H2Se adsorbed on the clean C54 TiSi2(001) surface, coverage 0.64 per nm², intact
functional: RPBE
remark: the thin slab distorts; the surface is metastable, as it has a lower form; at best metastable, as a reacted form is lower in r2SCAN+rVV10
shortest bond length between an Se atom of the adsorbate and an Ti atom of the surface: 2.80 angstrom